DFT results

| crystal | symmetry | theory | remark | energy of mixing from MgV2O6 and MgAs2O6 in the C2/m structure [meV/atom] |
|---|---|---|---|---|
| MgVAsO6 | Cm, #8 | SCAN | doubtful: it includes the strain energy of another functional's geometry | -19.87 |